DFT results

ordered W0.5Mo0.5Se1.5Te0.25S0.25, freestanding sheet
functional: r²SCAN
remark: doubtful: it includes the strain energy of another functional's geometry
mixing energy relative to isostructural WMoSe3Te and WMoSe3S sheets: -2.829 meV per atom